Computed values

Calculations on a parallel bilayer of boron phosphide on MoS2 in AbA Ca stacking (stacking listed bottom to top, anions in uppercase, layers strained to a common in-plane lattice constant) with HSE06-D3(BJ) on r²SCAN+rVV10 geometries (remark: not checked against measurements) yield an electrostatic potential difference (vacuum above minus vacuum below) of 144.3 mV.

With optB86b-vdW, we obtain for an AbA BcB-stacked MoSe<sub>2</sub> bilayer at 0° twist (out-of-plane pressure of 1 GPa, stacking labeled bottom to top, anions in uppercase) (remark: not checked against measurements) an electrostatic potential difference (vacuum above minus vacuum below) of -65.5 mV, an interlayer shear frequency ω<sub>S</sub> in the rigid-layer model of 20.7 cm^-1, a rigid-layer breathing mode frequency of 34.9 cm^-1, an energy spacing between the highest and second-highest valence bands at K of 73 meV and a ΔV (electrostatic potential averaged over atomic sites, top layer − bottom layer) of -62.2 mV.

Calculations on a stack of α-In2Se3 (fourfold side down), α-In2Se3 (fourfold side down) and α-In2Se3 (fourfold side up) (bottom to top) in AbBcA CbBaC AcBbA stacking (atomic planes listed from the bottom, A/B/C for anions and a/b/c for cations) with DFT-LDA (remark: not checked against measurements; rough, as the gap is nearly or fully closed) yield an electrostatic potential difference (vacuum above minus vacuum below) of -776.6 mV and a vertical 2D polarization (up is positive) of -6.876 pC/m.

With HSE06-D3(BJ) on r²SCAN+rVV10 geometries, we obtain for the Ga<sub>2</sub>S<sub>3</sub>/Ga<sub>2</sub>S<sub>3</sub> bilayer with α-In<sub>2</sub>Se<sub>3</sub>-type layers, sixfold sides facing each other and stacking sequence AbBcA BaCcB (atomic planes listed from the bottom, A/B/C for anions and a/b/c for cations) (remark: not checked against measurements) an electrostatic potential difference (vacuum above minus vacuum below) of 14.9 mV.

With HSE06-D3(BJ) on r²SCAN+rVV10 geometries, we obtain for rhombohedral-stacked bilayer BN (Ab Bc from bottom to top) (out-of-plane pressure of 8 GPa, stacking labeled bottom to top, anions in uppercase) (remark: not checked against measurements) an electrostatic potential difference (vacuum above minus vacuum below) of 285.7 mV.

Calculations on a 5-layer stack of WS2 in AbA BcB AbA BaB AbA stacking (sites lettered from the bottom, anions in capitals) with HSE06-D3(BJ) on r²SCAN+rVV10 geometries (remark: not checked against measurements) yield an electrostatic potential difference (vacuum above minus vacuum below) of 1.0 mV and a vertical 2D polarization (up is positive) of 0.009 pC/m.

Calculations on monolayer H-WSTe (Te–W–S, Te side down) stacked on monolayer MoSe<sub>2</sub> in the AbA CbC configuration (stacking listed bottom to top, anions in uppercase, layers strained to a common in-plane lattice constant) with rev-vdW-DF2 (remark: not checked against measurements) yield an electrostatic potential difference (vacuum above minus vacuum below) of -1214.0 mV, an interlayer shear frequency ω<sub>S</sub> in the rigid-layer model of 8.5 cm^-1 and a rigid-layer breathing mode frequency of 25.1 cm^-1.

With optB86b-vdW, we obtain for an AbbA BccB-stacked parallel InSe bilayer (out-of-plane pressure of 2 GPa, stacking labeled bottom to top, anions in uppercase) (remark: not checked against measurements) an electrostatic potential difference (vacuum above minus vacuum below) of -14.8 mV, an interlayer shear frequency ω<sub>S</sub> in the rigid-layer model of 19.2 cm^-1, a rigid-layer breathing mode frequency of 34.0 cm^-1 and a ΔV (electrostatic potential averaged over atomic sites, top layer − bottom layer) of -15.4 mV.

Calculations on monolayer H-MoSTe (S–Mo–Te, S side down) stacked on monolayer MoSe<sub>2</sub> in the AbA CbC configuration (stacking listed bottom to top, anions in uppercase, layers strained to a common in-plane lattice constant) with rev-vdW-DF2 (remark: not checked against measurements) yield an electrostatic potential difference (vacuum above minus vacuum below) of 1324.0 mV, an interlayer shear frequency ω<sub>S</sub> in the rigid-layer model of 16.5 cm^-1 and a rigid-layer breathing mode frequency of 28.2 cm^-1.

Calculations on an antiparallel bilayer of SnSe2 in AbC AcB stacking (at +2% biaxial strain, sites lettered from the bottom, anions in capitals) with optB86b-vdW (remark: not checked against measurements) yield an electrostatic potential difference (vacuum above minus vacuum below) of 36.8 mV, an interlayer shear frequency ω<sub>S</sub> in the rigid-layer model of 20.0 cm^-1, a rigid-layer breathing mode frequency of 27.9 cm^-1 and a ΔV (electrostatic potential averaged over atomic sites, top layer − bottom layer) of 41.4 mV.

Calculations on an AbA BcB-stacked MoS<sub>2</sub> bilayer at 0° twist (out-of-plane pressure of 2 GPa, stacking labeled bottom to top, anions in uppercase) with rev-vdW-DF2 (remark: not checked against measurements) yield an electrostatic potential difference (vacuum above minus vacuum below) of -91.1 mV, an interlayer shear frequency ω<sub>S</sub> in the rigid-layer model of 29.6 cm^-1, a rigid-layer breathing mode frequency of 49.6 cm^-1, an energy spacing between the highest and second-highest valence bands at K of 101 meV and a ΔV (electrostatic potential averaged over atomic sites, top layer − bottom layer) of -88.3 mV.

Calculations on a parallel bilayer of PtS2 on GaS midway between AbbA BcA and AbbA CaB stacking (stacking listed bottom to top, anions in uppercase, layers strained to a common in-plane lattice constant) with HSE06-D3(BJ) on r²SCAN+rVV10 geometries (remark: not checked against measurements) yield an electrostatic potential difference (vacuum above minus vacuum below) of -85.4 mV.

Calculations on a parallel bilayer of SnS2 on GaS in AbbA CaB stacking (sites lettered from the bottom, anions in capitals, strained to a common lattice) with rev-vdW-DF2 (remark: not checked against measurements) yield an electrostatic potential difference (vacuum above minus vacuum below) of -11.8 mV, an interlayer shear frequency ω<sub>S</sub> in the rigid-layer model of 17.0 cm^-1 and a rigid-layer breathing mode frequency of 30.8 cm^-1.

Calculations on a bilayer of MoSSe (S-Mo-Se from the bottom) on MoSe2 in AbA AbA stacking (stacking listed bottom to top, anions in uppercase, layers strained to a common in-plane lattice constant) with optB86b-vdW (remark: not checked against measurements) yield an electrostatic potential difference (vacuum above minus vacuum below) of 673.4 mV.

With optB86b-vdW, we obtain for monolayer H-WSTe (S–W–Te, S side down) stacked on monolayer WSe<sub>2</sub> in the AbA CbC configuration (stacking listed bottom to top, anions in uppercase, layers strained to a common in-plane lattice constant) (remark: not checked against measurements) an electrostatic potential difference (vacuum above minus vacuum below) of 1319.3 mV, an interlayer shear frequency ω<sub>S</sub> in the rigid-layer model of 12.5 cm^-1 and a rigid-layer breathing mode frequency of 23.7 cm^-1.

With optB86b-vdW, we obtain for an antiparallel HfS<sub>2</sub>/ZrS<sub>2</sub> heterobilayer with AbC AcB stacking (HfS<sub>2</sub> on top) (stacking listed bottom to top, anions in uppercase, layers strained to a common in-plane lattice constant) (remark: not checked against measurements) an electrostatic potential difference (vacuum above minus vacuum below) of 69.2 mV, an interlayer shear frequency ω<sub>S</sub> in the rigid-layer model of 15.4 cm^-1 and a rigid-layer breathing mode frequency of 35.7 cm^-1.

With HSE06-D3(BJ) on r²SCAN+rVV10 geometries, we obtain for bilayer H-MoTe<sub>2</sub> with 3R-type AbA BcB stacking (out-of-plane pressure of 1 GPa, stacking labeled bottom to top, anions in uppercase) (remark: not checked against measurements) an electrostatic potential difference (vacuum above minus vacuum below) of -67.9 mV.

With rev-vdW-DF2, we obtain for an antiparallel bilayer of Bi2Se3 on InSe in AbbA CbAcB stacking (stacking listed bottom to top, anions in uppercase, layers strained to a common in-plane lattice constant) (remark: not checked against measurements) an electrostatic potential difference (vacuum above minus vacuum below) of -5.2 mV, an interlayer shear frequency ω<sub>S</sub> in the rigid-layer model of 14.4 cm^-1 and a rigid-layer breathing mode frequency of 21.0 cm^-1.

With optB86b-vdW, we obtain for an antiparallel SnS<sub>2</sub>/ZrS<sub>2</sub> heterobilayer with AbC BaC stacking (SnS<sub>2</sub> on top) (stacking listed bottom to top, anions in uppercase, layers strained to a common in-plane lattice constant) (remark: not checked against measurements) an electrostatic potential difference (vacuum above minus vacuum below) of -44.3 mV, an interlayer shear frequency ω<sub>S</sub> in the rigid-layer model of 15.4 cm^-1 and a rigid-layer breathing mode frequency of 35.6 cm^-1.

Calculations on a MoSe<sub>2</sub>/WSe<sub>2</sub>/MoSe<sub>2</sub> van der Waals heterostructure with the bottom-to-top stacking sequence AbA/BcB/CbC (stacking listed bottom to top, anions in uppercase, layers strained to a common in-plane lattice constant) with HSE06-D3(BJ) on r²SCAN+rVV10 geometries (remark: not checked against measurements) yield an electrostatic potential difference (vacuum above minus vacuum below) of -45.6 mV and a vertical 2D polarization (up is positive) of -0.404 pC/m.